First-principles data

bulk Janus 3R-MoSSe by r2SCAN and r2SCAN+rVV10 -> highest polar LO phonon frequency 443 cm-1
Ag3Cu3P2S8 in P1 by DFT-r2SCAN -> highest polar LO phonon frequency 527 cm-1
Ni2O6Sr3 in R-3c by r2SCAN+U and HSE06 -> highest polar LO phonon frequency 623 cm-1
Ba2YFeO6 in Fm-3m by r2SCAN+U and HSE06 -> highest polar LO phonon frequency 667 cm-1
AlInSeTe3Zn in P1 by r2SCAN and r2SCAN+rVV10 -> highest polar LO phonon frequency 350 cm-1
Ca2F8MgSr in P2/m by DFT-r2SCAN -> highest polar LO phonon frequency 497 cm-1
Al3O6Y in C2/c by DFT-r2SCAN -> highest polar LO phonon frequency 930 cm-1
SD-Li2NO2P by DFT-r2SCAN -> highest polar LO phonon frequency 1188 cm-1